RPBE//rev-vdW-DF2 predicts that the splitting of surface-bound CH$_{3}$OH into surface-bound CH$_{2}$OH and one hydrogen adatom on rhodium (211) precovered with methylcyclopentadienyl at an areal density of 1.7 nm⁻² (in-plane cell area 1.78 nm²) (remark: the layer has a lower arrangement that the search missed; the clean surface's cell may differ in width) has a transition-state energy relative to that on the clean surface, both referenced to the gas phase of 0.12 eV.